Q: What does HSE06 on r2SCAN+rVV10 geometries give for bulk tetragonal (P4mm) PbTiO3 (at -1% biaxial strain in its (001) plane) (remark: not checked against measurements)?
A: The calculated band gap is 2.97 eV.

Q: What does r2SCAN give for layered hexagonal (held flat) GaN with Mg on 12.5% of the cation sites and Hf on 12.5% of the cation sites (stress-free, one quasi-random Ga36Mg6Hf6N48 cell) (remark: the same calculation in HSE06 missed its lab check)?
A: The calculated band gap (counting any defect levels) is 1.70 eV.

Task: estimate the HSE06 on r2SCAN+rVV10 geometries result for wurtzite GaN with 8.33% Zn and 8.33% Ti on the cation sublattice (stress-free, one quasi-random Ga40Zn4Ti4N48 cell) (remark: this method missed its lab check).
Answer: calculated band gap (counting any defect levels) 2.79 eV

Task: estimate the HSE06 on r2SCAN+rVV10 geometries result for tetragonal P42/nmc HfO2 with In substituting 6.25% of the cation sites and charge-compensating vacancies on 1.56% of the O sites (clamped to the polar phase's (111) plane at +2% biaxial strain, in its own lowest orientation, one quasi-random Hf30In2O63 cell) (remark: not checked against measurements; the tetragonal cell is distorted, and is tetragonal only on average).
Answer: calculated band gap (counting any defect levels) 5.35 eV

Task: estimate the HSE06 on r2SCAN+rVV10 geometries result for lanthanum-doped wurtzite Al0.83Sc0.17N (2.08% of cation sites) (stress-free, one quasi-random Al39Sc8LaN48 cell, uniform polarization reversal through the layered hexagonal structure).
Answer: calculated band gap (at the transition state) 3.46 eV

Q: What does r2SCAN give for monoclinic ZrO2 (space group P21/c) with silicon at a cation fraction of 12.5% filling one adjacent cation plane after another, the planes being normal to the polar phase's a axis (stress-free, Zr28Si4O64 cell) (remark: not checked against measurements)?
A: The calculated band gap (counting any defect levels) is 3.86 eV.

Q: What does HSE06 on r2SCAN+rVV10 geometries give for tetragonal Hf0.5Zr0.5O2 (P42/nmc) with cation sites 6.25% occupied by Si and O sites 3.12% vacant, uncompensated (stress-free, one quasi-random Hf15Zr15Si2O62 cell) (remark: not checked against measurements; the tetragonal cell is distorted, and is tetragonal only on average)?
A: The calculated band gap (counting any defect levels) is 1.79 eV.

Q: What does PBEsol give for Zr-substituted perovskite SrTiO3 (1 Zr on Ti sites per 4 formula units) ((001) film at -3% biaxial strain, space group P4) (remark: not checked against measurements; for one orientation of the dopants)?
A: The calculated band gap is 2.23 eV.

Task: estimate the PBEsol result for vacancy-compensated Zr-doped GaN in the layered hexagonal phase, kept flat, with 18.8% Zr and 6.25% vacancies per cation site (stress-free, one quasi-random Ga36Zr9N48 cell) (remark: the same calculation in HSE06 missed its lab check).
Answer: calculated band gap (counting any defect levels) 1.51 eV

Task: estimate the LDA result for polar orthorhombic Hf0.5Zr0.5O2 (space group 29) with cation-site Sc at 6.25% and compensating O vacancies on 1.56% of the O sublattice (clamped to the polar phase's (001) plane at +1% biaxial strain, in its own lowest orientation, one quasi-random Hf15Zr15Sc2O63 cell) (remark: not checked against measurements).
Answer: calculated band gap (counting any defect levels) 3.47 eV

Q: What does r2SCAN give for layered hexagonal (held flat) AlN with B on 16.7% of the cation sites, with the dopants confined to every second basal plane (stress-free, Al40B8N48 cell) (remark: the same calculation in HSE06 missed its lab check)?
A: The calculated band gap (counting any defect levels) is 3.61 eV.

Task: estimate the LDA result for Pca2₁ HfO2 (clamped to the polar phase's (001) plane at +2% biaxial strain, in its own lowest orientation) (remark: not checked against measurements).
Answer: calculated band gap 4.31 eV

Task: estimate the HSE06 on r2SCAN+rVV10 geometries result for rutile TiO2 with 3 Si for Ti in 8 formula units (one quasi-random cell, stress-free, space group P-1) (remark: not checked against measurements; functionals give different space groups).
Answer: calculated band gap 3.45 eV

Task: estimate the HSE06 result for polar Pca2₁ Hf0.5Zr0.5O2 with cation-site Nb and anion-site N fractions of 12.5% and 6.25% respectively (stress-free, one quasi-random Hf14Zr14Nb4O60N4 cell) (remark: not checked against measurements).
Answer: calculated band gap (counting any defect levels) 4.00 eV

Task: estimate the HSE06 on r2SCAN+rVV10 geometries result for polar orthorhombic Hf0.5Zr0.5O2 (space group 29) with cation-site Y at 6.25% and compensating O vacancies on 1.56% of the O sublattice ((111) film at +2% biaxial strain, one quasi-random Hf15Zr15Y2O63 cell, uniform polarization reversal with oxygen crossing the cation planes, through Pbcm).
Answer: calculated band gap (at the transition state) 4.95 eV

Q: What does r2SCAN give for antipolar Pbca Hf0.5Zr0.5O2 co-doped with 12.5% La and 6.25% Ti on the cation sublattice and charge-compensated by 3.12% vacancies on the O sublattice (stress-free, one quasi-random Hf13Zr13La4Ti2O62 cell) (remark: not checked against measurements)?
A: The calculated band gap (counting any defect levels) is 3.55 eV.

Q: What does HSE06 on r2SCAN+rVV10 geometries give for Ga,Sc-codoped m-ZrO2 (P21/c), 6.25% Ga and 6.25% Sc per cation site, compensating V_O on 3.12% of O sites (stress-free, one quasi-random Zr28Ga2Sc2O62 cell) (remark: not checked against measurements)?
A: The calculated band gap (counting any defect levels) is 5.08 eV.

Task: estimate the r2SCAN+rVV10 result for wurtzite GaN with Li on 12.5% of the cation sites and Ta on 12.5% of the cation sites (stress-free, one quasi-random Ga36Li6Ta6N48 cell) (remark: the same calculation in HSE06 missed its lab check).
Answer: calculated band gap (counting any defect levels) 0.76 eV

Task: estimate the HSE06 result for wurtzite AlN with 8.33% Mg and 8.33% Hf on the cation sublattice (stress-free, one quasi-random Al40Mg4Hf4N48 cell) (remark: this method missed its lab check).
Answer: calculated band gap (counting any defect levels) 3.98 eV

Q: What does r2SCAN+rVV10 give for wurtzite AlN with Ca on 8.33% of the cation sites and Si on 8.33% of the cation sites ((0001) film at +1% biaxial strain, one quasi-random Al40Ca4Si4N48 cell) (remark: the same calculation in HSE06 missed its lab check)?
A: The calculated band gap (counting any defect levels) is 3.51 eV.

Task: estimate the PBEsol result for antipolar orthorhombic Pbca Hf0.5Zr0.5O2 with a calcium cation fraction of 3.12% and a compensating oxygen-vacancy concentration of 1.56% of O sites (clamped to the polar phase's (111) plane at 0% biaxial strain, in its own lowest orientation, one quasi-random Zr16Hf15CaO63 cell) (remark: not checked against measurements).
Answer: calculated band gap (counting any defect levels) 3.80 eV

Task: estimate the HSE06 on r2SCAN+rVV10 geometries result for Al0.67Sc0.33N, layered hexagonal, buckling suppressed by constraint, B dopant on 8.33% of cation sites (clamped to the wurtzite phase's (0001) plane at -1% biaxial strain, one quasi-random Al28Sc16B4N48 cell) (remark: this method missed its lab check).
Answer: calculated band gap (counting any defect levels) 2.84 eV

Q: What does r2SCAN+rVV10 give for tetragonal P42/nmc HfO2 with Mg substituting 9.38% of the cation sites and charge-compensating vacancies on 4.69% of the O sites (stress-free, one quasi-random Hf29Mg3O61 cell) (remark: not checked against measurements; the tetragonal cell is distorted, and is tetragonal only on average; nearer to cubic than to tetragonal)?
A: The calculated band gap (counting any defect levels) is 4.81 eV.

Q: What does r2SCAN+rVV10 give for non-polar orthorhombic (Pbcn) HfO2 with Zr on 50% of the cation sites, with the dopants filling adjacent cation planes in turn, normal to the polar phase's b axis (stress-free, Hf16Zr16O64 cell)?
A: The calculated band gap (counting any defect levels) is 5.19 eV.